Computed values

We ran r²SCAN+rVV10 on C2/c Cu6Sn5(100) on Amm2 BaTiO3(010) (remark: this method failed a lab check: work of separation) and found that its interface separation energy is 0.75 J m-2.